Computed values

Q: What does r2SCAN ΔSCF on r2SCAN+rVV10 geometries give for an O atom (in a molecule with no bond to the surface; bonded to C; accepting 2 H bonds from O) of intact adsorbed butanal on am-SiO2 with a surface OH concentration of 4.1 per nm² (surface coverage 0.69 nm⁻²) (remark: not checked against measurements; one small patch, and a learned potential made the glass; the surface is metastable, as it has a lower form; at best metastable, as a reacted form is lower)?
A: The core-level O 1s binding-energy shift (relative to O bonded to C in gaseous butanal) is 0.46 eV, the initial-state part of the O 1s shift (relative to O bonded to C in gaseous butanal) is 1.50 eV and the final-state (screening) part of the O 1s shift (relative to O bonded to C in gaseous butanal) is -1.04 eV.